hafnium dihydride on top of aluminum nitride (0001) | DFT-r2SCAN | energy per unit interface area 2.11 J m⁻²
4H-SiC covered by a-Si0.8Al0.2O1.9 | r2SCAN with hybrid band edges (remark: a learned potential made the glass; this method failed a lab check: barrier for electrons) | conduction band offset Ec(Si0.8Al0.2O1.9) − Ec(4H-SiC) 2.55 eV
Co(0001) on BP(110) (zinc blende structure) | r2SCAN+rVV10 with HSE06 band edges | electron Schottky barrier 1.24 eV
HfOs on top of silicon(111) | r2SCAN with HSE06 band edges (remark: this method failed its lab check) | electron Schottky barrier 0.35 eV | hole Schottky barrier 0.77 eV
TiCu2Al on top of 4H-SiC(000-1) | DFT-r2SCAN | energy per unit interface area 1.80 J m⁻²
rhodium germanide on top of zinc oxide (0001) | DFT-r2SCAN | energy per unit interface area 1.51 J m⁻²
largely disordered AlBa on amorphous HfO2 | r2SCAN with HSE06 band edges (remark: a learned potential made the glass; doubtful) | hole Schottky barrier 4.655 eV
La0.5Bi0.5LuO3/BaSnO3 on LaScO3(001) | a dielectric-dependent hybrid + spin-orbit coupling | valence band offset Ev(La0.5Bi0.5LuO3) − Ev(BaSnO3) 1.831 eV | computed bandgap of La0.5Bi0.5LuO3 3.872 eV | computed bandgap of BaSnO3 3.431 eV
gallium arsenide covered by a-MgO0.86N0.1 | dielectric-dependent PBE0 (remark: a learned potential made the glass; this method failed its lab check) | computed band gap of the dielectric 4.185 eV
strontium sulfide (100)/RbHoSe2(0001) stack | r2SCAN+rVV10 with HSE06 band edges (remark: 4f levels left out) | valence band offset Ev(SrS) − Ev(RbHoSe2) -3.11 eV | conduction band offset Ec(SrS) − Ec(RbHoSe2) -2.26 eV
In0.8125Al0.1875As0.4375P0.5625/In0.8125Al0.1875P on GaAs0.625Sb0.375(001) | HSE06 + spin-orbit coupling | conduction band offset Ec(In0.8125Al0.1875P) − Ec(In0.8125Al0.1875As0.4375P0.5625) 0.208 eV | valence band offset Ev(In0.8125Al0.1875As0.4375P0.5625) − Ev(In0.8125Al0.1875P) 0.275 eV | computed bandgap of In0.8125Al0.1875As0.4375P0.5625 1.314 eV | computed bandgap of In0.8125Al0.1875P 1.797 eV
(101)-oriented TiSi contact on (001)-oriented silicon, with tellurium substituted for silicon at the interface, 0.84 x 10^14 cm^-2 | DFT-r2SCAN (remark: a nearly equal site gives another shift; an idealized interface; this method failed its lab check) | solute segregation energy ΔE_seg referenced to a bulk-like site in Si -1.65 eV | impurity segregation energy (interface minus bulk TiSi) -1.56 eV | ΔΦBn (doped − undoped) -0.31 eV